First-principles data

Calculations on BaIrRhP2 in I-4m2 with LDA yield a V/N of 19.0 Å³ per atom.
With PET-OMat-S (machine-learned potential), we obtain for Ba4Ge4MgZn3 in I-42m, No. 121 a V/N of 27.8 Å³ per atom.
Calculations on Ga3Hg3I3Se2Te in P31m, No. 157 with HSE06+D3 yield a V/N of 31.5 Å³ per atom.
Calculations on CsH4In in F-43m, No. 216 with r2SCAN yield a V/N of 23.1 Å³ per atom.